DFT results

Q: What does DFT-HSE06 give for the (100) surface of V₇Rh in #139 (t_film = 4.2 Å)?
A: The average DOS within approximately ±0.2 eV of the Fermi level is 1.089 states/eV per atom.

Task: estimate the DFT-HSE06 result for the (101) surface of LaYAu₄ in #123 (t_film = 10.4 Å) (remark: doubtful: it includes the strain energy of another functional's geometry).
Answer: specific surface energy 1.16 J/m^2